formula	space group	system	functional	remark	result
ordered Hf0.5Zr0.5O2	No. 7	N atom occupying an O lattice site (NO), O site, CN = 2 Hf + 2 Zr, ⟨d⟩ = 2.19 Å, M = 1 μB (q = +4) and 0 μB (q = +3)	HISS + one-dimensional multiphonon theory with HSE06 coupling	it has rearranged away from the named sites; one charge is never the lowest (negative U); the host also self-traps holes; the repulsion is overstated; such values missed their lab check badly, and real capture can be far faster	hole trapping cross-section at 300 K, direct multiphonon mechanism, trap charge +3 before capture 5.5e-19 cm²
bond-breaking step Al(CH3)2Cl* → Al(CH3)Cl* + CH3* on Al/Ni-terminated NiAl(110) with a pre-adsorbed iPr-dad layer of 1.2 nm⁻²	-	1.64 nm² cell, iPr-dad: 1,4-diisopropyl-1,4-diazabutadiene	r2SCAN+rVV10//rev-vdW-DF2	the same calculation in rev-vdW-DF2 missed its lab check on clean surfaces' barriers	energy barrier for the surface reaction from the adsorbed initial state 0.37 eV; transition-state energy relative to the gas-phase reactant -1.15 eV
Al vacancy near the Si3N4/Al0.25Ga0.75N interface, polar faces of Al0.25Ga0.75N	-	Al0.25Ga0.75N (000-1) N-face against Si3N4, interface 2, 1.4 Å into Al0.25Ga0.75N, site bonded to 4 N	HSE06	one site in one model; includes a wider rearrangement of the stack; this method missed its lab check; includes rebonding	ΔQ = (Σ mi ΔR_i²)^½ between charge states +1 and -1 7.3 amu^½ Å
wurtzite aluminium nitride	No. 186	Zr–Y defect pair (ZrAl–YAl), lowest-energy structure taken separately for each charge	DD-r2SCAN	its two charges lie on unlike sites or axes; not checked against measurements	charge-state transition level (0/-) referenced to the VBM 5.47 eV; pressure coefficient of ε(0/-1) − EV 8 meV/GPa; pressure coefficient of the (0/-1) transition level relative to the conduction band, as depth below the CBM 36 meV/GPa
thermal ALD of Cu on Cu(111) with an [Cu(Me-amd)]2 half-cycle then a SiH(CH3)3 half-cycle	-	doses: 10 Pa for 2 s then 100 Pa for 10 s, with 5 s purges, Me-amd: N,N'-dimethylacetamidinate	a mean-field microkinetic model on rev-vdW-DF2 (worse than guessing on published processes)	this model missed its lab check; the precursor already loosens a ligand as it lands; the model has no sink for the precursor's carbon, so any that stays limits growth; unlimited, CVD-like growth from an endless supply of gas	net Cu atom uptake per ALD cycle at 100 °C 0.16 atoms/nm²; net Cu atom uptake per ALD cycle at 200 °C 180 atoms/nm²
amorphous In-Ga-Zn oxide (In:Ga:Zn = 1:3:2)	-	O atom (bonded to 2 Ga and 1 Zn; 3.36 Å from the defect) at an O vacancy holding one H (charge +1; as H on metal; the missing O was bonded to 2 Ga and 2 Zn; nearest metals Zn at 1.7 Å, Ga at 1.9 Å, Ga at 2.3 Å, Zn at 2.4 Å and Ga at 3.4 Å)	r2SCAN	such values missed their lab check; a learned potential made the glass	¹⁷O quadrupole coupling constant (C_Q) 4.55 MHz; η (EFG) 0.31
amorphous indium zinc oxide with an atomic In:Zn ratio of 1:2	-	Zn atom (bonded to 4 O; 2.50 Å from the defect) at interstitial H (charge -1; as a hydroxyl; nearest metals Zn at 2.5 Å, Zn at 2.6 Å, Zn at 2.7 Å, Zn at 2.8 Å and Zn at 2.9 Å)	r2SCAN	not checked against measurements; a learned potential made the glass; it may ionize in a larger cell; metals trap two of the electrons, and in HSE06 such forms are almost never as stable as charge +1; includes a lasting rearrangement of the glass; without the cell's charged background, about 0.2 eV higher per unit of positive charge; with the core hole its sign may differ	Zn 1s binding energy shift without final-state effects, relative to the Zn average in the defect-free film 0.65 eV; initial-state contribution to the Zn 1s binding energy shift, referenced to the same atom with no defect present 0.11 eV
Ca at the Σ5 (310)[001] symmetric tilt grain boundary in bcc Mo	-	one solute atom per 0.78 nm²	r2SCAN	only its sign was checked against measurements	change in Griffith work of interfacial separation per solute atom (Rice-Wang, negative if embrittling), solute at the energetically preferred site on either fracture surface -3.50 eV; ΔW_sep (solute at its lowest-energy fracture-surface site) -0.71 J/m2
amorphous In-Ga-Zn oxide (In:Ga:Zn = 2:3:1)	-	O atom (bonded to 1 In, 1 Ga and 2 Zn; 3.13 Å from the defect) at interstitial H (charge -1; as H on metal; nearest metals Zn at 1.6 Å, Zn at 1.8 Å, In at 2.6 Å, Ga at 3.1 Å and Ga at 3.4 Å)	r2SCAN	not checked against measurements; a learned potential made the glass; usually not the lowest form at this charge; includes a lasting rearrangement of the glass; without the cell's charged background, about 0.2 eV higher per unit of positive charge; with the core hole its sign may differ	O 1s binding energy shift without final-state effects, relative to the O average in the defect-free film 0.73 eV; initial-state contribution to the O 1s binding energy shift, referenced to the same atom with no defect present 0.12 eV
CuI (copper monoiodide)	No. 216	tensile loading in the [110] direction, uniaxial stress state	r2SCAN	-	length of the most stretched Cu–I bond at 12.5% tensile strain 2.706 Å; length of the most stretched Cu–I bond at 15% tensile strain 2.739 Å
bulk InN (P63mc) in which carbon occupies 6.25% of the indium positions (impurity density 2.0×10²¹ cm⁻³)	-	periodic neutral dopants, r2SCAN lattice of the undoped material, dopant site symmetry m, SOC not included	LAK on r2SCAN geometries	the same calculation in HSE06 missed its lab check; the host is distorted throughout the cell; the Fermi level is uncertain	Fermi level position above the VBM 1.959 eV; energy upshift ΔE of the fundamental absorption edge 1.871 eV
Ruddlesden-Popper-type Sr3Ti2O7	-	0% biaxially strained (001) film, I4/mmm structure, axes as in the high-symmetry RP parent cell, a ≤ b	r2SCAN+rVV10	this method missed its lab check; r2SCAN+rVV10 missed a lab check of how strain shifts anatase's soft mode	proportion of the ionic dielectric response along a arising from the soft phonon 0.26; fractional soft-mode contribution to ε_ion along b 0.26
oxygen vacancy near the interface of germanium (001) with GeO2	-	0.6 Å into the amorphous GeO2 from interface 1, total charge 0, reaction: among the atoms of Ge-Ge + HCl, a step that breaks Ge-Ge and O-H and forms Ge-Cl, Ge-O, Ge-H and Ge-O	HISS	one path at one site in one model; a more direct path may be much lower; may include a change elsewhere in the stack; not checked against measurements	ETS − EIS 0.66 eV; Ea,rev 2.56 eV
nitrogen-vacancy–oxygen complex near the interface of Si3N4-capped polar GaN	-	3.9 Å deep in GaN, interface 1, Ga-face (0001) GaN/Si3N4	HSE06	one site in one model; shallow levels aren't counted	stable charge state across the GaN band gap 1 e
H-terminated Si(110) (apart from the reaction site)	-	band of the Si-Cl stretch of Cl bonded to Si (mixed with the motion of the slab's own bonds; one mode per cell) at the reacting site after the step BCl3(g) → BCl2* + Cl* (at two bonded surface atoms (bare Si and bare Si)), computational cell 1.3 nm² in area	rev-vdW-DF2	not checked against measurements; the product may have lower forms	IR intensity per cell from the dynamic dipole normal to the surface 6.3 km/mol
bare Ru(0001)	-	Co atom (bonded to 10 C) of intact adsorbed CoCp2, coverage 0.99 per nm²	r2SCAN+rVV10	may be in another magnetic state	shortest Co–C bond 2.09 Å; longest Co–C bond 2.14 Å; Δz above the uppermost heavy atom of the adsorbate-free surface 4.0 Å
gaseous NbCl4(NHtBu)	-	name: (tert-butylamido)tetrachloroniobium	ωB97X-D3(BJ)	-	zero-point energy 3.929 eV
OH-terminated monoclinic ZrO2(001) (7.5 bridging OH nm⁻²)	-	band of the O-H stretch of OH bonded to two Zr (one mode per cell) at the reacting site before the step O-H* + SiMe3(NMe2) → O-SiMe3* + HNMe2, computational cell 1.1 nm² in area	PBEsol	such values missed their lab check in r2SCAN+rVV10	vibrational frequency in the harmonic approximation 3699 cm^-1
WS2	P63/mmc	2H polytype, in shear on (0001) along [1-100], other stresses relaxed	r2SCAN+rVV10	-	gap between the layers (at 5.2% shear strain) 3.174 Å; gap between the layers (at 5.7% shear strain) 3.185 Å; gap between the layers (at 6.1% shear strain) 3.192 Å; gap between the layers (at 7% shear strain) 3.219 Å
PSG with a 1:8 P:Si atomic ratio (modeled as Si32P4O74)	-	reaction P=O + HCl → P(Cl)-OH of one molecule with one P=O bond, for one 1.45 Å bond taken as typical, with the attacked P fourfold coordinated by O at 1.45, 1.57, 1.57 and 1.58 Å and the doubly bonded O 1-fold coordinated by P	PBE0-D3(BJ) on r2SCAN+rVV10 geometries	barely checked against measurements; the glass is a bond-switching model; probably about 0.2 eV too low, to judge by coupled cluster on molecules	reaction barrier measured from the free molecule and the empty glass 1.13 eV; activation energy Ea from the lowest-energy pre-reaction state at the bond 1.33 eV
amorphous SiO2 with 4.1 OH per nm²	-	reaction O-H* + O-B(NMe2)2* → (O)2B(NMe2)* + HNMe2 (later ligand exchange; following O-H* + B(NMe2)3 → O-B(NMe2)2* + HNMe2; the grafted B is bonded to one O of the surface), 1.45 nm² cell	HSE06-D3(BJ)//r2SCAN+rVV10 with a ωB97M-V cluster correction	not checked against measurements; one patch of a glass that a learned potential made	energy of reaction including desorption of the gaseous product 0.23 eV; reaction energy with the products still adsorbed -0.33 eV; gaseous product desorption energy 0.56 eV
product complex of the gas-phase protolysis NiCp2 + PH3 → Ni(PH2)Cp + CpH	-	total spin 1	r2SCAN-D4//ωB97X-D3(BJ)	not checked against measurements	relative enthalpy at 298 K (vs. separated reactants) 73.3 kJ mol⁻¹
wurtzite GaN	P63mc	B on Ga's site next to interstitial N, charge -1, Cs symmetry, local vibrational mode: the highest of 10, shared by the defect's N and B	HSE06 at r2SCAN's lattice	-	vibrational frequency in the harmonic approximation 1280 cm^-1
GeH(OH)2–SiH3 + H2O (aqueous Ge–Si cleavage assisted by H3PO4, SiGe cluster model)	-	adduct-free direct pathway, 1 M etchant, 3 added explicit waters	B3LYP-D4/C-PCM	this method missed its lab check; ωB97M-V's barriers for Ge and SiGe are far above those from measured etch rates	ΔG(lower → upper point) at T = 25 °C using the barrier-determining pair from ωB97M-V 164.5 kJ mol⁻¹
Cl at the Σ5 (210)[001] symmetric tilt grain boundary in bcc W	-	1.11 solute atoms per nm²	r2SCAN	this method missed its lab check	ΔE_seg of the lowest-energy segregation site vs. the most stable bulk W site (negative = favourable) -3.38 eV
transition state for F diffusion into Rh(100)	-	F coverage 1.7 nm⁻², path between the lowest-energy surface site and the lowest-energy site at 2.15–4.3 Å depth	rev-vdW-DF2	the saddle leads to a state with a displaced host atom	maximum displacement of the host atoms 0.84 Å; strain energy in the host matrix 3.00 eV
homogeneous gas-phase protolytic reaction between Ti(CH3O)3Cl and CH3OH producing Ti(CH3O)4 and HCl	-	-	ωB97M-V//ωB97X-D3(BJ)	-	transmission coefficient κ (Eckart tunneling, highest TS, 100 °C) 1; transmission coefficient κ (Eckart tunneling, highest TS, 200 °C) 1; transmission coefficient κ (Eckart tunneling, highest TS, 300 °C) 1; transmission coefficient κ (Eckart tunneling, highest TS, 400 °C) 1
SiHCl3 adsorbed on Si-terminated CoSi2(111) precovered with 2.7 Me-amd per nm²	-	1.49 nm² cell, Me-amd: N,N'-dimethylacetamidinate	RPBE//rev-vdW-DF2	the same calculation in rev-vdW-DF2 missed its lab check on clean surfaces; the layer has a lower arrangement that the search missed	adsorption energy (negative values indicate binding) 0.43 eV
pristine TiO2-terminated (001) facet of SrTiO3 in its tetragonal phase	-	etch step CH2F2(g) → CH2F (on 1 O and 1 Ti) + F (on 1 Ti) (CH2F2 breaking its C-F bond), periodic surface cell, 1.21 nm² in area	rev-vdW-DF2//r2SCAN+rVV10	not checked against measurements	E(TS) − E(adsorbed state) 1.19 eV; transition-state energy vs. reactants at infinite separation 0.68 eV; reverse reaction barrier 2.73 eV; overall activation energy, taken as the largest climb from any state to a later one 1.19 eV
CaF2 (calcium difluoride)	No. 225	vacancy on the F sublattice (VF), total magnetization (μB): 0 for q = +1, 1 for q = 0	DD-r2SCAN	-	charge-state transition level (+/0) referenced to the VBM 9.92 eV; charge-state transition level (+/0) under the CBM 2.84 eV
amorphous InGaZnO4 with 6.9 OH per nm²	-	band of the rock of CH3 bonded to Sn (the lower in wavenumber of 2 such; 2 modes per cell) at the reacting site after the step O-SnMe3* + H2O → O-SnMe2(OH)* + CH4 (earlier: SnMe4 binds at O-H and loses Me as CH4), 1.2 nm² cell	PBEsol	not checked against measurements; one small patch, and a learned potential made the glass; another conformer than in r2SCAN+rVV10; the product may have lower forms	IR intensity per cell from the dynamic dipole normal to the surface 0.8 km/mol
amorphous In-Ga oxide (In:Ga = 1:5)	-	Ga atom (with a share of the trapped electrons; neighbours O at 1.97, 2.00, 2.08 and 2.10 Å; nearest metal Ga at 2.52 Å; 1.55 Å from the defect) at an O vacancy with one H 2.2 Å away (charge -1; as H on metal; the missing O was bonded to 3 Ga; the metals nearest to the vacant site are Ga at 1.5 Å, Ga at 1.6 Å, Ga at 2.2 Å, In at 3.2 Å and Ga at 3.4 Å)	r2SCAN	a learned potential made the glass; metals trap two of the electrons, and in HSE06 such forms are almost never as stable as charge +1	defect-induced increase in the s-electron population of the atom's sphere 0.11